compound; symmetry; system; theory; remark; result
amorphous InGaZnO4 with 6.9 OH per nm²; -; "band of the O-H stretch of hydrogen-bonded OH bonded to Ga and In (the higher in wavenumber of 2 such; one mode per cell) at the reacting site after the step O-H* + O-WF5* → (O)2WF4* + HF (earlier: WF6 binds at O-H and loses F as HF), 1.2 nm² cell"; DFT-PBEsol; "such values missed their lab check in r2SCAN+rVV10; one small patch, and a learned potential made the glass; the product may have lower forms"; harmonic vibrational wavenumber ν̃ 3442 cm-1
low-cristobalite SiO₂(101) (single-silanol coverage: 4.9 nm⁻²); -; band of the symmetric C-H stretch of CH3 bonded to O (one mode per cell) at the reacting site after the step O-H* + SiMe3(OMe) → O-SiMe2(OMe)* + CH4, 1.6 nm² per periodic cell; rev-vdW-DF2; "such values missed their lab check in r2SCAN+rVV10; the product may have lower forms"; harmonic vibrational wavenumber ν̃ 2929 cm-1
HfO2; Pca21; N on O's site next to Si on Hf's site, charge +1, at a 3-fold site of O, C1 symmetry, local vibrational mode: the 3rd highest of 3; PBEsol at r²SCAN's lattice; "its lab check passed, but had no case like this; may lie within the host's longitudinal optical band"; ω_harm 801 cm-1
otherwise H-terminated Si(110); -; band of the Si-H stretch of SiH3 bonded to Ge (one mode per cell) at the reacting site after the step Si2H6(g) → SiH3* + SiH3* (at two bonded surface atoms (bare Si and bare Ge)), 1.3 nm² per periodic cell; rev-vdW-DF2; the product may have lower forms; harmonic vibrational wavenumber ν̃ 2178 cm-1
β-Si₃N₄(0001) with NH₂ and NH coverages of 6.0 and 6.0 nm⁻²; -; band of the antisymmetric N-H stretch of weakly hydrogen-bonded NH2 bonded to Si (one mode per cell) at the reacting site after the step N-H* + RuCp2 → N-Ru(C5H5)* + CpH, 1.5 nm² per periodic cell; rev-vdW-DF2; "such values missed their lab check in r2SCAN+rVV10; the product may have lower forms"; harmonic vibrational wavenumber ν̃ 3490 cm-1